Calculated properties

| Compound | Case | Method | Remark | Result |
|---|---|---|---|---|
| diamond (C) | substitutional Pt dopant, q = -1, 2S = 3, no scattering by free electrons or holes | HSE06 (partly with r²SCAN force constants) + T-matrix and Boltzmann transport | the same calculation in r2SCAN missed its lab check on dopants that give free carriers; leaves out scattering by the defect's spin or reorientation; rough, as it's largely extrapolated to long waves; from a small supercell, whose images affect the defect strongly | phonon heat conductivity for 1 × 10²¹ defects per cubic centimeter at 300 K 91.4 W/(m K) |
| amorphous multicomponent oxide with In, Ga and Zn cations in a mole ratio of 1:4:1 | Ga atom (bonded to 4 O; 2.42 Å from the defect) at interstitial H (charge -1; as a hydroxyl; nearest metals Ga at 2.4 Å, Ga at 2.5 Å, In at 2.6 Å, Ga at 2.7 Å and In at 2.9 Å) | HSE06 on r²SCAN geometries | such values missed their lab check; a learned potential made the glass; metals trap two of the electrons, and in HSE06 such forms are almost never as stable as charge +1; includes a lasting rearrangement of the glass | ⁷¹Ga QCC (C_Q) 11.7 MHz |
| reaction cyclo[CH2CH2CHCHCH]* → CpH* + H* on Sc/Si-terminated ScSi(010) (axes c < a < b) | - | optB88-vdW//rev-vdW-DF2 | not checked against measurements | reaction energy relative to isolated adsorbed species, without coadsorbate interactions 0.09 eV |
| the reaction CH2OH* → CHOH* + H* on Pt(111) | - | harmonic transition-state theory on r²SCAN+rVV10//rev-vdW-DF2 | the same calculation in rev-vdW-DF2 missed its lab check on barriers | log10 k_fwd (s⁻¹) at 200 °C 8.7; log10 k_fwd (s⁻¹) at 300 °C 9.3; log10 k_fwd (s⁻¹) at 400 °C 9.8; lg(k_rev/s⁻¹) at 300 °C, site-normalised, unit coverages 5.5 |
| pristine amorphous Al2O3 | inhibitor layer of (dimethylamino)trimethylsilane (bound by SiMe3(NMe2) → SiC4H12N* + CH3*), 1.11 nm² of surface per supercell | r²SCAN+rVV10 | this method missed its lab check on layers' densities and losses; one more molecule would fit; one patch of a glass that a learned potential made | saturation packing density, limited by available sites or by a loss of over 0.9 eV in energy gain relative to the first molecule 0.9 molecules per nm² |
| H-covered GaN(0001)-2×2 with N adatoms | reaction B(C2H5)3(g) + H* → B(C2H5)2* + C2H6(g) (exchange with a surface group; the molecule's C atom bonds to the surface group's H atom, and the rest of the molecule stays on the surface) at a surface N adatom, 1.05 nm² cell | transition-state theory on ωB97M-V//r²SCAN+rVV10 | not checked against measurements; a higher saddle may lie on the way | log10[k(700 °C)/s⁻¹], starting from an intermediate 4.0; log10[k(900 °C)/s⁻¹], starting from an intermediate 5.6; log10[k(1100 °C)/s⁻¹], starting from an intermediate 6.7 |
| V_O–S complex near the a-Al2O3/a-InGaZnO4 interface | depth in a-InGaZnO4 = 1.5 Å, relative to interface 1 | DFT (r2SCAN) | one site in one model; shallow levels aren't counted | stable charge state q at E_F = E_V (amorphous InGaZnO4) 2 e; stable charge state at the CBM of amorphous InGaZnO4 0.00 e |
| Rh(CH3)(CO)2 + H → Rh(CO)2 + CH4 reaction with all species adsorbed on Rh(211) | - | optB88-vdW//rev-vdW-DF2 | this method puts whole depositions too far uphill | reaction energy relative to isolated adsorbed species, without coadsorbate interactions -0.06 eV |
| polar orthorhombic (Pca21) HfO2 with Y on 6.25% of the cation sites and compensating vacancies on 1.56% of the O sites | (111) film at +2% biaxial strain, one quasi-random Hf30Y2O63 cell, single domain, axis 1 the long one and 3 along the polarization as counted from fluorite | DFT (PBEsol) | not checked against measurements | stiffness coefficient C44 77 GPa; stiffness coefficient C55 55 GPa; stiffness coefficient C66 99 GPa |
| Si DB with three Si nearest neighbours near the interface of Si(001)/SiO2/HfO2 | 0.6 Å into the Si from interface 4, the lower (001) face of Si against SiO2, total charge 0, reaction: Si• + H2O → Si-OH + H | LC-ωPBE | one path at one site in one model; the released atom ends up bonded, not free; not checked against measurements | relative energy of the initial state (zero: separated neutral dangling bond and H2O gas molecule) 0.15 eV; saddle-point energy relative to the neutral dangling bond and H2O at infinite separation 1.55 eV; final-state energy relative to the isolated neutral dangling bond and gas-phase H2O 0.48 eV |
| amorphous SiO2 with a surface OH density of 4.1 nm⁻² | band of the rock of CH3 bonded to C (mixed with the skeletal bend at N bonded to two C and Hf; skeletal bend at Hf bonded to three N and O; the 3rd highest in wavenumber of 3 such; one mode per cell) at the reacting site before the step O-H* + O-Hf(NEtMe)3* → (O)2Hf(NEtMe)2* + HNEtMe (earlier: Hf(NEtMe)4 binds at O-H and loses NEtMe as HNEtMe), computational cell 1.5 nm² in area | rev-vdW-DF2 | such values missed their lab check in r2SCAN+rVV10; one small patch, and a learned potential made the glass | harmonic frequency 432 cm^-1 |
| reaction Ru(cyclo[C(CHCH3)CHCHCHCH])(EtCp)* → Ru(EtCp)* + cyclo[C(CHCH3)CHCHCHCH]* on Ru(10-11) | - | harmonic transition-state theory on optB88-vdW//rev-vdW-DF2 | the same calculation in rev-vdW-DF2 missed its lab check on barriers; close to its periodic image, so may depend on the cell's size; no saddle, and the path may rise further | log10 k_fwd (s⁻¹) at 200 °C 1.0; log10 k_fwd (s⁻¹) at 300 °C 3.3; log10 k_fwd (s⁻¹) at 400 °C 4.8; lg(k_rev/s⁻¹) at 300 °C, site-normalised, unit coverages -3.9 |
| three-layer WSe2/MoSe2/WSe2 van der Waals heterostructure with the bottom-to-top stacking sequence AbA CaC AbA | bottom-up stacking notation, uppercase anions, strained into a commensurate 1×1 cell | rev-vdW-DF2 with spin-orbit coupling | not checked against measurements | calculated bandgap energy 0.90 eV |
| gaseous HfMe4 | - | PBE0-D3(BJ) | - | Hf-C bond distance, center to ligand 2.198 Å; IAO partial charge of the central Hf atom 1.57 e; central-atom Hf charge from Bader charge analysis 2.31 e |
| Σ7 (321)[-111] symmetric tilt grain boundary in bcc Ta | - | DFT (PBEsol) | not checked against measurements | work of separation (W_sep) 4.51 J/m² |
| initially unpassivated RuAl(110) with oxygen adsorbed to an areal density of 16.0 atoms/nm² | reaction O(g) → O(surface), periodic surface cell, 1.00 nm² in area | RPBE//r²SCAN+rVV10 | r2SCAN+rVV10 missed its lab check; a rebuilt layer, which a real surface needn't reach; r2SCAN+rVV10's magnetism here may be an artefact | coverage-averaged reaction energy, 0 → this coverage -6.17 eV |